At the LAK on r2SCAN geometries level, an O atom (bonded to 4 In; 3.28 Å from the defect) at interstitial H (charge -1; as a hydroxyl; nearest metals In at 2.6 Å, In at 2.7 Å, In at 3.2 Å, In at 3.2 Å and In at 3.4 Å) in non-crystalline In-Zn oxide of metal composition In:Zn = 1:1 (remark: such values missed their lab check; a learned potential made the glass; it may ionize in a larger cell; metals trap two of the electrons, and in HSE06 such forms are almost never as stable as charge +1) shows a C_Q(¹⁷O) of -2.05 MHz.

At the r2SCAN+rVV10 level, the reaction O-H* + Zr(NEt2)4 → O-Zr(NEt2)3* + HNEt2 (first ligand exchange) on hydroxylated monoclinic ZrO2(-111), with 4.5 bridging OH per nm² (periodic cell with a 1.33 nm² cross section) (remark: includes a rearrangement of the surface) shows a ΔZPE of adsorption prior to reaction of -0.02 eV.

According to one-shot HSE06 on r2SCAN+rVV10 orbitals and geometries, a slab model of the antipolar orthorhombic Pbca Hf0.5Zr0.5O2 (100) surface (free-standing, 6 cation layers) (indexed with a = 10.0 Å, b = 5.2 Å, c = 5.1 Å, alternating Hf/Zr layers, coverage of 2 HF per 27 Å² surface cell on each side) (remark: not checked against measurements; the bare film is only metastable) has an E_ads per HF on the clean slab (negative if exothermic) of -2.202 eV.

At the r2SCAN+rVV10 level, one Kr atom in amorphous LaAlO3 (at one cell's lowest site, centred 2.18 Å from the nearest atom of the undisturbed glass, closest contact Kr to O 2.83 Å, at rest) (remark: a learned potential made the glass; bonds of the glass change; the energy may include a settling of the glass) shows a highest harmonic frequency of the guest (host atoms fixed) of 160 1/cm, a 2nd highest harmonic vibrational wavenumber of the guest in the rigid glass of 110 1/cm and an ω_harm of the guest (3rd highest mode, fixed host) of 100 1/cm.

According to HSE06-D3(BJ)//r2SCAN+rVV10, the reaction Ge-O-H* + SiH3(NiPr2) → Ge-O-SiH3* + HNiPr2 (next cycle's ligand exchange; following O-H* + GeCl4 → O-GeCl3* + HCl and then O-GeCl3* + H2O → O-GeCl2(OH)* + HCl and then O-GeCl2(OH)* + H2O → O-GeCl(OH)2* + HCl and then O-GeCl(OH)2* + H2O → O-Ge(OH)3* + HCl; the grafted Ge is bonded to one O of the surface) on α-cristobalite SiO2(101) with 4.9 single silanols per nm² (1.63 nm² cell) (remark: r2SCAN+rVV10 missed its lab check on barriers; a higher saddle may lie on the way; the saddle covers only a later part of the step; the saddle covers only part of the step) has an E(TS) − E(adsorbed products) of 0.54 eV.

At the r2SCAN+rVV10 on r2SCAN geometries level, an interstitial Au solute atom in hydrogenated amorphous silicon carbonitride SiCN:H (39% H) (average of the lowest-energy sites of the cells) (remark: not checked against measurements; the glass is a bond-switching model; charge or spin leaves the guest in some cells; a charge between them is left out, as it didn't stay on the guest; inside a band) shows a (3+/1+) thermodynamic transition level above the valence band edge of -0.55 eV.

At the r2SCAN+rVV10 level, the reaction N-H* + Ti(NMe2)4 → N-Ti(NMe2)3* + HNMe2 (first ligand exchange) on GaN(10-10), with one NH2 on each top Ga and one H on each top N (0.99 nm² cell) shows a highest occupied level of the slab relative to the vacuum level after the reaction and removal of any gaseous product of -4.51 eV, an energy of the slab's lowest unoccupied state relative to the vacuum level after reaction and removal of any gas-phase product of -2.32 eV and a Δμ⊥ per cell after the step vs. the surface before it (positive outward, any gas product removed) of 0.11 e Å.

According to r2SCAN+rVV10, the point defect Sn_S in ordered GeSe0.75S0.25 (P-1) (ordered alloy) has a d_min(Sn–Ge), q = -1 of 2.68 Å, an off-center displacement of Sn (charge state -1) of 0.22 Å, a d_min(Sn–Ge), q = -2 of 2.67 Å and an off-center displacement of Sn (charge state -2) of 0.17 Å.

According to HSE06 ΔSCF on r2SCAN+rVV10 geometries, an N atom (in C6H18N3Zr; bonded to 2 C and Zr; accepting an H bond from O; one of 3 alike) of the adsorbed product of the step O-H* + Zr(NMe2)4 → O-Zr(NMe2)3* + HNMe2 on hydroxylated hexagonal La2O3(0001) surface at a coverage of 10.0 OH nm⁻² (adsorption density 0.83 nm⁻²) (remark: not checked against measurements; one of several forms of this termination; the surface is metastable, as it has a lower form; the product may have lower forms; a little less sure, as it converged slowly) has a ΔEb(N 1s) vs. gas-phase Zr[N(CH3)2]4 (N bonded to 2 C and Zr) of -1.90 eV.

According to PBEsol on r2SCAN geometries, Hf on Al's site in OsAl (Pm-3m) (remark: not checked against measurements) has a dissolution energy of Hf with elemental bulk Hf and Al as reference states of -0.40 eV.

According to DD-r2SCAN, Ge on Si's site next to interstitial Cl in diamond cubic Si (Fd-3m) (net spin 0 μB at charge +1 and 1 μB at charge 0) (remark: the pair isn't bound at some charges; such values missed their lab check) has an optical ionization energy (vertical) for electron detrapping from charge 0 of 0.27 eV and a vertical optical emission energy, defect to valence band, charge 0 before capture of 0.88 eV.

According to r2SCAN+rVV10, a slab model of the antipolar orthorhombic Pbca HfO2 (100) surface (free-standing, 6 cation layers) (NH3 adsorbed on both surfaces at 1 per 26 Å² each, indexed to lattice parameters 10.0, 5.2 and 5.0 Å) (remark: not checked against measurements; the bare film is only metastable; sensitive to the arrangement of H) has an ionisation energy change ΔIE from the bare film (bulk band-edge reference, two-face average) of -2.15 eV.

According to ωB97M-V//r2SCAN+rVV10, the reaction SiH3* + H* → SiH2* + H2(g) (elimination from an adsorbed fragment; the group's H leaves with the other site's H) at an atom of a step's edge and a top atom bonded to it (C-SiH3 and Si-H) on stepped 4H-SiC(0001) surface with bilayer steps, H-terminated except at the reaction site (2.62 nm² slab cell) (remark: not checked against measurements) has an activation barrier from the start of the path of 3.45 eV and a reverse activation barrier measured from the adsorbed final state of 1.43 eV.

According to rev-vdW-DF2//r2SCAN+rVV10, the reaction O-H* + WF6 → O-WF5* + HF (first ligand exchange) on hydroxylated α-Al2O3(0001) surface bearing 5.1 terminal OH and 5.1 bridging OH per nm² (periodic cell with a 1.37 nm² cross section) (remark: not checked against measurements) has an adsorption energy prior to reaction (negative values indicate binding) of -0.80 eV, a reaction energy from separated reactants to separated products of -0.53 eV, a reaction energy ΔEr before product desorption, referenced to the separated reactants of -1.48 eV and a desorption energy E_des of the gaseous product of 0.94 eV.

According to PBEsol (partly with r2SCAN force constants) + T-matrix, the point defect Cl_i in AlN (charge state +1) (remark: not checked against measurements; the defect's scattering is probably a little low; a charged defect's resonance can depend on the cell's size) has a frequency of the lowest phonon-scattering resonance, sharp or broad, determined from scattering phase shifts of 3.9 THz.

At the transition-state theory on RPBE with r2SCAN+rVV10's prefactor level, an adsorbed Hf monomer at a type-B step (triangular microfacet) on Ag(111) (remark: the same calculation in r2SCAN+rVV10 missed its lab check on barriers; the adatom is metastable, as it's lower once it enters or rearranges the surface; only a scale, as the barrier is under 3 kT) shows an edge-diffusion jump rate per path along the base of the step at 250 °C of 1.2e+11 s⁻¹ and an edge-diffusion jump rate per path along the base of the step at 400 °C of 2.1e+11 s⁻¹.

According to r2SCAN, substitutional vanadium on the silicon site in sinoite (N2OSi2) (charge state +1) has an O Bader charge (one atom, 3.3 Å from the defect center) of -1.64 e and a N Bader charge (one atom, 3.5 Å from the defect center) of -2.30 e.

At the RPBE//rev-vdW-DF2 level, RhCl(PF3)2 on O-precovered Rh(111) (5.1 O/nm²) (simulation cell of 1.57 nm² in the surface plane) (remark: the same calculation in rev-vdW-DF2 missed its lab check on clean surfaces) shows an adsorbate binding energy (negative = attractive) of -0.80 eV.

At the r2SCAN level, an O atom (bonded to 2 In and 2 Zn; 2.73 Å from the defect) at an O vacancy holding two H (charge 0; as two H on metals; the missing O was bonded to 1 In and 3 Zn; nearest metals Zn at 1.8 Å, In at 1.9 Å, Zn at 2.0 Å, Zn at 3.2 Å and Zn at 3.2 Å) in amorphous InGaZnO4 of low density (4.75 g/cm³) (remark: not checked against measurements; a learned potential made the glass; includes a lasting rearrangement of the glass; with the core hole its sign may differ) shows an O 1s BE shift (initial state only) vs. mean O BE of the defect-free film of 0.05 eV and an initial-state O 1s core-level binding energy shift relative to the same atom in the defect-free structure of 0.20 eV.

At the LAK on r2SCAN geometries level, an In atom (bonded to 5 O; 3.27 Å from the defect) at an O vacancy holding one H (charge -1; as H on metal; the missing O was bonded to 3 Ga; nearest metals Ga at 1.6 Å, Ga at 1.7 Å, Ga at 2.1 Å, Ga at 3.4 Å and Ga at 3.5 Å) in amorphous In-Ga-Zn-O (In:Ga:Zn = 1:4:1) (remark: such values missed their lab check, which had only other elements; a learned potential made the glass; metals trap two of the electrons, and in HSE06 such forms are almost never as stable as charge +1) shows a ¹¹⁵In quadrupolar coupling constant C_Q of -306 MHz.

According to PBEsol, the manganese impurity atom on the (0001) facet of Ru (P6_3/mmc) (unreconstructed stepped (01-19) surface, terraces averaging 10.5 Å in width between alternating A- and B-type steps, substitutional Mn on a first-layer Ru site at the bottom of the A-type step (close-packed, square microfacet), 1 Mn per 8.1 Å of step length) has a height relative to the unrelaxed step edge of -2.10 Å, a lateral offset from the unrelaxed step edge toward the lower terrace of 1.55 Å and a closest Mn-Ru contact of 2.60 Å.

At the r2SCAN level, O_i–W_In in bixbyite In2O3 (charge +1, C1 symmetry, local vibrational mode: the 3rd highest of 5, mostly of atoms other than the defect's O) (remark: its lab check passed, but had no case like this) shows a harmonic frequency ω of 687 1/cm and a harmonic vibrational frequency with ¹⁸O substituted for ¹⁶O at the defect O atom of 685 1/cm.

At the r2SCAN level, the point defect Sr_Ga in beta-Ga2O3 (6-fold O-coordinated Ga site, mean distance 2.00 Å, total magnetic moment 1 μB for q = +2 and 2 μB for q = +1) (remark: the same atoms are lower as another defect; the spin is unsure; may be a broken-symmetry spin state; one charge would lose its carrier to a band) shows a configuration coordinate displacement ΔQ for the +2/+1 transition of 2.00 amu^½ Å and a largest atomic displacement between the +2 and +1 charge states of 0.20 Å.

According to r2SCAN, the W-F complex (substitutional W and off-center substitutional F on two Mo sites) in Mo (Im-3m) (108-site cell, d_pair = 3.80 Å, site-to-site distance 4.46 Å, 2 host neighbors in common, CN(F–Mo) = 5) (remark: this method missed its lab check on indium's pairs in Cu and Ag; may include binding to the vacancy beside F) has a binding energy (positive for attraction) of -0.010 eV.